{"formula": "Ba₃Mn₄Bi₈", "sg": "P1̄", "xc": "PBE", "heat of formation [eV atom⁻¹]": -0.19}
{"formula": "Al2NP", "sg": "R3m", "xc": "LAK", "remark": "doubtful: it includes the strain energy of another functional's geometry", "heat of formation [eV atom⁻¹]": -0.78}
{"formula": "Co₄HfVSi₄", "sg": "Cmmm", "xc": "PBEsol", "remark": "doubtful: it includes the strain energy of another functional's geometry", "heat of formation [eV atom⁻¹]": -0.59}
{"formula": "TaSi₂C₃", "sg": "P3m1", "xc": "PET-MAD-S 1.6 (machine-learned potential)", "heat of formation [eV atom⁻¹]": -0.17}